DFT results

* CuI2Br [P21/m, no. 11]: r²SCAN lattice constant a 4.121 Å, lattice constant b 12.14 Å, lattice constant c 5.386 Å, density 5.032 g/cm³, mean distance to the nearest neighbour 2.505 Å, β of the conventional cell 103.3 °
* Ga2MnWO8 [Cmmm]: r²SCAN lattice constant a 6.316 Å, lattice constant b 6.634 Å, lattice constant c 5.831 Å
* RbSbTe2 [R-3m, no. 166]: r²SCAN lattice constant a 4.508 Å, lattice constant c 25.73 Å
* RuPtP, (110) film, about 8 Å thick: PBEsol lattice constant a 3.924 Å, lattice constant b 5.549 Å, mean distance to the nearest neighbour 2.340 Å, height between the outermost atoms 5.876 Å